DFT results

With r2SCAN, we obtain for intermetallic NaAg2Bi [P6/mmm, hexagonal] a calculated energy gap of 0.00 eV.

Calculations on thorium carbide (Th3C5) [C2, monoclinic] with r2SCAN+rVV10, from the Fermi surface yield an average plasma frequency ωp of 4.38 eV.

With r2SCAN+rVV10, averaged at 300 K, we obtain for 6H-silicon carbide [P63mc, hexagonal] an avg. mh* of 1.20 m0. When SiC (P63mc) is measured, the hole mass is 1 m_e (6H, p-type, Hall measurements).

Calculations on tungsten silicide (WSi) [P213, cubic] with r2SCAN yield a magnetic moment of 0.00 μ_B/atom.